hydroxylated monoclinic ZrO$_{2}$($\bar{1}$11) with 4.5 bridging OH/nm², reaction (O)2Zr(NMe2)2* + H2O → (O)2Zr(NMe2)(OH)* + HNMe2 (co-reactant's ligand exchange; following O-H* + Zr(NMe2)4 → O-Zr(NMe2)3* + HNMe2 and then O-H* + O-Zr(NMe2)3* → (O)2Zr(NMe2)2* + HNMe2; the grafted Zr is bonded to four O of the surface), cell cross-section 1.33 nm² parallel to the surface | r2SCAN+rVV10 | Zr-O bond length of the newly formed bond in the product 2.12 angstrom | H-O bond length of the newly formed bond in the product 0.96 angstrom
amorphous SiO2 with 4.1 OH per nm², reaction O-H* + Zr(NMe2)4 → O-Zr(NMe2)3* + HNMe2 (with further changes of bonds; Zr(NMe2)4 = tetrakis(dimethylamido)zirconium), 1.45 nm² cell | r2SCAN+rVV10 (remark: one patch of a glass that a learned potential made; other bonds change too; the slab has a lower form) | length of the new Zr-O bond in the product 1.97 angstrom